PBEsol gives FeCo3Pd2 (P2/m) an average volume per atom of 12.1 Å3/atom.

rSCAN gives HfNiP (P6̄m2) an average volume per atom of 14.3 Å3/atom.